Calculated properties

| compound | space group | system | functional | result |
|---|---|---|---|---|
| MnFe14Al | Cmmm | +1% uniaxial strain along [001] | MACE-MPA-0 (machine-learned potential) | E_strain 0.838 meV per atom; σ (uniaxial, tension positive) 2.297 GPa |
| YTlB2O6 | R-3 | - | DFT-PBEsol | atomic volume 12 Å3/atom |